DFT results

crystal; space group; theory; volume per atom [Å³ per atom]
ZnFe₂F₆; P4₂/mnm; r²SCAN+U; 12
Fr₂RbNbTe₄; I4̄2m; r²SCAN+rVV10; 47